| Formula | Symmetry | System | Functional | Change in volume [%] |
|---|---|---|---|---|
| WMoN2 | P-3m1 | at 16 GPa | DFT (PBE) | -3.964 |
| gamma-ZrH | - | at 3 GPa | DFT (PBE) | -2.478 |
| LiInCl4 | R-3m | at 2 GPa | DFT (PBEsol) | -4.889 |
| HfW2N3 | P-3m1 | at 4 GPa | DFT (PBE) | -1.233 |